Calculated properties

| Compound | Space group | System | Theory | Remark | Result |
|---|---|---|---|---|---|
| In-Ga-Zn oxide (amorphous, 10:1:1 metal atomic ratio) | - | O atom (bonded to 3 In and 1 Ga; 3.62 Å from the defect) at an O vacancy with one H 3.3 Å away (charge -1; as H on metal; the missing O was bonded to 2 Ga and 1 Zn; the metals nearest to the vacant site are Ga at 1.6 Å, In at 2.0 Å, Ga at 2.2 Å, Zn at 3.3 Å and In at 3.7 Å) | LAK on r2SCAN geometries | such values missed their lab check; a learned potential made the glass; it may ionize in a larger cell; metals trap two of the electrons, and in HSE06 such forms are almost never as stable as charge +1; includes a lasting rearrangement of the glass | C_Q (e²qQ/h) of ¹⁷O 1.90 MHz |
| I atom on Si-terminated PtSi(011) with axes b < a < c and an existing I coverage of 6.3 nm⁻² | - | lateral cell area: 1.58 nm² | optB88-vdW//rev-vdW-DF2 | the same calculation in rev-vdW-DF2 missed its lab check on clean surfaces; the surface itself rearranges | adsorption energy, with more negative values meaning stronger binding -1.40 eV; shift in adsorption energy vs. the clean surface (positive if weaker) 1.33 eV |
| aqueous SiF3-C(SiH3)3 + HF2⁻ reaction (Si-C bond broken, SiC or SiCO cluster model) | - | 3 additional explicit water molecules, 1 M etchant, associative mechanism | ωB97M-V/SMD//B3LYP-D4 | this method missed its lab check; no saddle was found, so a constrained structure stands in for it | Gibbs energy of activation Δ‡G for TS1 measured from the isolated reactants (formation of the Si-F bond, 25 °C) 34.4 kJ mol⁻¹; Gibbs energy of the third transition state relative to the separated reactants (Si-C breaks, 25 °C) 77.8 kJ/mol |
| 3C-SiC | F-43m, no. 216 | Fe-on-Si substitution (FeSi), 3C polytype, charge +1, spin 1/2, about D2d symmetry, nucleus: C with 1 Fe at 1.89 Å and 3 Si at 1.91 to 1.92 Å, 1.89 Å from the atom with the most spin, mean of 4 alike | HSE06 | the ground state is unsure; may be spin-contaminated | A_iso(¹³C) -43.1 MHz; dipolar ¹³C hyperfine coupling constant T (A∥ = a_iso + 2T) -11.3 MHz; ∫(ρ↑ − ρ↓) dV over the atom's Voronoi cell -0.151 electrons; local s-channel spin population (PAW-sphere projection) -0.009 electrons; l = 1 component of the spin population in the atom's PAW sphere -0.092 electrons |
| the aqueous cleavage of the Zn-O bond of Zn(OH)(H2O)2-OSn(OH)3 (a cluster model of an oxide of In, Ga, Zn or Sn, such as IGZO or ITO) by HF | - | 3 further explicit waters, etchant at 1 mol/L, a path on which the metal first binds the new group | ωB97M-V/SMD//B3LYP-D4 | this method missed its lab check; the change with temperature is unreliable; the metal has fewer neighbors than in many solids, so may react far more easily than its film; the metal may hold too few waters; ωB97M-V's barriers on metals are below measured ones; forms with a further bridge, which can be much lower, were left out | log₁₀(k_TST/s⁻¹) per bond (80 °C, [etchant] = 1 M) 6.2 |
| fluorinated m-ZrO2(-111) with 18.0 F/nm² | - | ligand transfer F* + AlCl(CH3)2 → CH3* + AlFCl(CH3), which hands CH3 to a top Zr atom (originally bonded to 5 F and 3 O; already with 2 CH3 in place of as many F), A = 1.33 nm² per surface cell | r2SCAN+rVV10 | not checked against measurements; a surface atom is also pulled from its site; the starting surface has a lower form; the surface is metastable, as it has a lower form | E_rxn, isolated reactants to isolated products 1.31 eV; reaction energy with products still adsorbed, relative to the separated reactants -1.01 eV; reaction energy of the product desorption step 2.32 eV |
| the third transition state in the aqueous cleavage of the Si-O bond of Si(OSiH3)2(OH)-OH (a cluster model of SiO2) by two HF | - | 3 further explicit waters, etchant at 1 mol/L, its parts already together, associative path; at this point: Si-O breaks | B3LYP-D4/C-PCM | - | length of the Si–O bond to the leaving group 2.296 Å; magnitude of the unstable-mode frequency 149 cm^-1 |
| Al7BN8 | Cm, no. 8 | Pt-on-B substitution (PtB), ordered alloy | r2SCAN | - | distance between Pt and its nearest neighbor N in the -2 charge state 2.16 Å; off-center displacement of Pt (charge state -2) 0.46 Å; distance between Pt and its nearest neighbor N in the -3 charge state 2.16 Å; off-center displacement of Pt (charge state -3) 0.62 Å |
| cubic Y2O3 | Ia-3 | Ni migration by the interstitial mechanism, path: the lowest for long-range travel, charge 0 | r2SCAN | not checked against measurements | migration energy 1.57 eV; migration volume ΔVm = ∂Em/∂P -4.1 Å³; lowest slope of migration energy vs. tensile biaxial strain in the (001) plane among hop orientations -3 meV/%; biaxial strain sensitivity of the activation energy for migration, (001) plane, tension positive, signed maximum over orientations 67 meV/%; smallest signed change in migration barrier per unit tensile strain over all orientations, uniaxial stress along [110] -24 meV/%; upper limit over orientations of the slope of hopping barrier versus tensile strain, uniaxial loading along [110] 64 meV/% |
| 2D Si2SSe (SnS prototype), top Si+S, bottom Si+Se | - | relaxed from a polar initial structure | r2SCAN | not checked against measurements; another form is lower than the polar one | armchair lattice constant 4.860 Å; lattice constant along the zigzag (ZZ) axis 3.442 Å; out-of-plane distance Δz between the two surface atomic planes 2.53 Å; polar metal displacement (armchair direction) 0.841 Å; voltage of the top-side vacuum with respect to the bottom-side vacuum -0.032 V |
| product complex of the gas-phase protolysis Cu(dmap)2 + HI → Cu(dmap)I + Hdmap | - | doublet; Hdmap: 1-dimethylamino-2-propanol, dmap: 1-dimethylamino-2-propoxide | ωB97M-V//ωB97X-D3(BJ) | not checked against measurements | H_rel (298 K, separated reactants as zero) -137.9 kJ mol⁻¹ |
| In-Ga-Zn oxide (amorphous, 2:1:3 metal atomic ratio) | - | O atom (bonded to 3 In and 1 Ga; 2.89 Å from the defect) at interstitial H (charge -1; as H on metal; nearest metals Ga at 1.6 Å, In at 2.1 Å, In at 2.9 Å, Zn at 3.4 Å and Ga at 3.7 Å) | HSE06 on r2SCAN geometries | such values missed their lab check; a learned potential made the glass; usually not the lowest form at this charge; includes a lasting rearrangement of the glass | C_Q (e²qQ/h) of ¹⁷O 3.49 MHz |
| B/P co-doped amorphous silica (3 B and 2 P per 14 Si, Si28B6P4O75 supercell) | - | reaction Si-O + HBr → Si-Br + H-O of one molecule with one Si-O bond, one site selected for low TS energy, d(Si–O) = 1.62 Å, ∠Si–O–B = 123°, attacked Si with 4 O neighbors, leaving O with 1 B and 1 Si | PBE0-D3(BJ) on r2SCAN+rVV10 geometries | the glass is a bond-switching model | theoretical HOMO–LUMO gap at Γ of the initial molecule-free cell 7.63 eV; theoretical zone-center band gap of the supercell with the intact molecule next to the reaction site 7.34 eV; theoretical zone-centre energy gap of the cell at the product geometry 6.71 eV |
| a-SiO2 surface at a coverage of 4.1 OH/nm² | - | band of the symmetric Si-C stretch of CH3 bonded to Si (mixed with the symmetric Si-O stretch of O bonded to two Si; motion of the slab's own bonds; one mode per cell) at the reacting site after the step O-H* + SiMe3(OEt) → O-SiMe3* + EtOH, A_cell = 1.5 nm² | r2SCAN+rVV10 | one small patch, and a learned potential made the glass; the product may have lower forms; less sure, as it couples to atoms that were held | proportion of the band due to the named motion 62 % |
| HfO2 | Pca2_1, no. 29 | vacancy on the O sublattice complexed with a Si-on-Hf substitution (VO–SiHf), charge -3, spin 1/2, on the O site with 3 Hf at a mean 2.10 Å, about C1 symmetry, nucleus: O with 3 Hf at 2.06 to 2.11 Å, 2.93 Å from the atom with the most spin | DD-PBE0 on HSE06 geometries | the electron may be partly the host's own | a_iso(¹⁷O) -15.8 MHz; ¹⁷O anisotropic hfi parameter (A∥ − a)/2 -1.41 MHz; ∫(ρ↑ − ρ↓) dV over the atom's Voronoi cell 0.022 electrons |
| amorphous HfO2 on an amorphous InGaZn4O7 substrate | - | O atom (bonded to 4 Hf at 2.01 to 2.80 Å; 2.6 Å into the amorphous HfO2 from the interface) in a stack | PBEsol ΔSCF on HSE06 geometries | atoms' shifts narrowly missed their lab check; one small model of the interface | oxygen 1s binding energy minus its average over the interior of the amorphous HfO2 layer -0.25 eV; initial-state contribution to the O 1s core-level shift relative to the mean line inside the amorphous HfO2 -0.13 eV; screening contribution to the O 1s binding energy shift relative to the average in the amorphous HfO2 interior -0.12 eV |
| Ir(111), with a quarter layer of O in fcc hollows (2×2) | - | Cl atom (bonded to Nb, and to Ir of the surface; one of 2 alike) of intact adsorbed NbCl5, coverage 0.98 per nm² | r2SCAN on r2SCAN+rVV10 geometries | partly dissociated, with a bond stretched by over 18%; at best metastable, as a reacted form is lower; a bond of the surface opens | ground-state QTAIM charge of Cl -0.45 e; q_Bader(Cl) with the core hole (hole charge included) 0.03 e; ΔN_Bader of the adsorbate (core-hole state minus ground state, overestimates charge transfer) 0.59; initial-state ΔBE(Cl 2p3/2) range across like atoms (max − min) 0.08 eV |
| reaction Ni(Me-amd)2(g) + Si2H6(g) → NiSi2(s) + 2 HMe-amd(g) + 2 H2(g) | - | HMe-amd: N,N'-dimethylacetamidine, Me-amd: N,N'-dimethylacetamidinate | r2SCAN+rVV10//rev-vdW-DF2 | this method missed its lab check, putting depositions too far uphill | reaction energy without zero-point or thermal corrections -2.96 eV; reaction Gibbs energy at 200 °C with all gaseous species at partial pressures of 1 bar -3.88 eV; reaction Gibbs energy at 300 °C with all gaseous species at partial pressures of 1 bar -4.09 eV; reaction Gibbs energy at 400 °C with all gaseous species at partial pressures of 1 bar -4.30 eV |
| Si2N2O | Cmc21 | C on N's site next to N on O's site, charge -1, spin 1/2, about C1 symmetry, nucleus: Si with 3 N at 1.62 to 1.76 Å and 1 C at 1.82 Å, 1.82 Å from the atom with the most spin | PBEsol on HSE06 geometries | the isotropic part lacks core polarization | isotropic hyperfine constant a(²⁹Si) 18.4 MHz; ²⁹Si anisotropic hyperfine parameter b (with A∥ = a + 2b) 0.53 MHz |
| wet etching of the Si-N bond of SiF2-NH in ring cluster SiF2NH(SiH2NH) (silicon nitride model) by water | - | microsolvated by 3 additional waters, in pure water, associative channel | r2SCAN-D4/SMD//B3LYP-D4 | this method missed its lab check | G_rel of the product complex (25 °C, reference: infinitely separated reactants) -125.7 kJ mol⁻¹ |
| OH⁻ attack on a Si(OH)F2-OSiH3 cluster representing SiO2 with Si–O bond rupture in aqueous medium | - | 6 additional explicit water molecules, 1 M etchant, associative mechanism | ωB97M-V/SMD//B3LYP-D4 | this method missed its lab check | ΔGRC relative to isolated reactants (T = 25 °C) -38.5 kJ mol⁻¹; Gibbs energy of activation Δ‡G for TS1 measured from the isolated reactants (formation of the Si-O bond, 25 °C) -3.3 kJ mol⁻¹; Gibbs free energy at 25 °C of adduct intermediate Int1 referenced to the infinitely separated reactants -5.5 kJ mol⁻¹; Gibbs free energy of TS2 (3 H transfers) relative to the separated reactants at 25 °C 6.6 kJ mol⁻¹; Gibbs free energy change from the separated reactants to the second intermediate, an adduct, at 25 °C -61.0 kJ mol⁻¹; relative Gibbs energy of TS3 (Si-O scission, 25 °C, separated reactants = 0) 4.3 kJ mol⁻¹ |
| InAlP2 | P-4m2, no. 115 | interstitial B (B_i) | HSE06 | - | distance between B and its nearest neighbor P in the +3 charge state 1.95 Å; distance between B and its nearest neighbor P in the +1 charge state 1.88 Å; distance between B and its nearest neighbor P in the 0 charge state 1.89 Å; distance between B and its nearest neighbor P in the -1 charge state 1.94 Å; distance between B and its nearest neighbor P in the -2 charge state 1.84 Å |
| clean platinum (111) surface | - | reaction O2 → O* + O* (dissociative adsorption), lateral cell area of 1.07 nm² | RPBE//r2SCAN+rVV10 | not checked against measurements; its electronic state is in doubt | binding energy before reaction (negative if bound) 0.11 eV; ΔE_rxn from the separated reactants to the product 0.02 eV; reaction energy at the most stable site found, from separated reactants to product -1.21 eV |
| bare Cu(100) slab | - | surface Cu atom (bonded to 8 Cu, and to N of the adsorbate; 0.3 Å above the adsorbate-free surface's top heavy atom) beside intact adsorbed SiMe3(NMe2), adsorbed at a surface density of 0.99 × 10¹⁴ per cm² | RPBE ΔSCF on r2SCAN+rVV10 geometries | its lab check passed, but had no case like this | Cu 2p3/2 binding energy (referenced to the Fermi level, calibrated to one measured line) 932.32 eV; EB(Cu 2p3/2) − EB(substrate Cu 2p3/2) -0.49 eV |
| amorphous indium gallium oxide with an atomic In:Ga ratio of 1:2 | - | O atom (bonded to 2 In and 1 Ga; 2.08 Å from the defect) at an O vacancy with two H 3.5 and 4.1 Å away (charge 0; as two H on metals; the missing O was bonded to 1 In and 2 Ga; the metals nearest to the vacant site are Ga at 2.0 Å, In at 2.0 Å, Ga at 2.3 Å, In at 3.0 Å and In at 3.5 Å) | LAK on r2SCAN geometries | such values missed their lab check; a learned potential made the glass | C_Q (e²qQ/h) of ¹⁷O 3.63 MHz |
| MgZnO2 | Pmc2_1, no. 26 | Mn-on-Zn substitution (MnZn), ordered alloy, at the chemical-potential limit that minimizes the defect formation energy, μ_Mn = -0.68 eV and μ_Zn = 0 eV referenced to the elements | r2SCAN with HSE06 band edges | the host itself is unstable; the chemical potentials are unsure; the defect may not keep this charge in a larger cell; an unsure finite-size correction; not checked against measurements | formation energy at the VBM for charge state +3 -2.55 eV |
| hexagonal 2H-MoS2 (P63/mmc) with S sites 1.56% occupied by P (5.8×10²⁰ dopants/cm³) | - | bulk layered host at its undoped r2SCAN+rVV10 lattice constants, regularly spaced neutral dopants, without spin-orbit effects | r2SCAN on r2SCAN+rVV10 geometries | not checked against measurements | doped-to-undoped band velocity ratio at the Fermi surface, corrected for supercell band folding 0.93; Bloch character of the unfolded band at the Fermi energy 80 %; fraction of the band's weight on phosphorus at the Fermi surface 5.7 %; site-projected band weight at the Fermi surface (replaced atom, before doping) 0.5 % |
| near-interfacial As-centered dangling bond (back-bond atoms: 2 Ga) in Al2O3-covered, As-terminated GaAs(001) | - | 0.7 Å into the GaAs from interface 1, the upper As-terminated (001) face of GaAs against Al2O3, total charge 0, reaction: among the atoms of As• + HCl, a step that breaks Cl-H and forms As-H and Al-Cl | RPBE | one path at one site in one model; not checked against measurements | energy of the initial state with respect to the neutral dangling bond plus free HCl 1.37 eV |
| HCHO* dissociation to CH2* + O* on PF3/Rh(111) with 3.0 PF3 species/nm² | - | lateral cell area: 1.01 nm² | optB88-vdW//rev-vdW-DF2 | the same calculation in rev-vdW-DF2 missed its lab check on clean surfaces' barriers | activation energy (Ea) relative to the adsorbed reactant state 1.06 eV; reverse activation barrier from the separately adsorbed products 1.19 eV; transition-state destabilisation relative to the clean surface, both energies referenced to the gas (positive = less stable) -0.07 eV |
| rutile SnO2 | P42/mnm | C on O's site, charge +3, spin 1/2, about C1 symmetry | DD-PBE0 on HSE06 geometries | this charge is never the stable one; a lower, rearranged state exists | spin population summed over all C atoms 0.49 electrons; spin population summed over all O atoms 0.38 electrons; spin population summed over all Sn atoms 0.13 electrons |
| W | Pm-3n, no. 223 | Nb on a lattice site (NbW), lowest-energy inequivalent site | r2SCAN | not checked against measurements | Nb defect formation energy (reference: elemental bulk Nb) -0.14 eV |
| a single Cl adatom on bare CoSi2(111), ending in a Si-Co-Si trilayer | - | - | transition-state theory on rev-vdW-DF2 with r2SCAN+rVV10's prefactor | the same calculation in r2SCAN+rVV10 missed its lab check on barriers | hop frequency per pathway in the easiest direction at 25 °C 7.7e+09 s⁻¹; hop frequency per pathway in the easiest direction at 100 °C 2.9e+10 s⁻¹; hop frequency per pathway in the easiest direction at 250 °C 1.3e+11 s⁻¹ |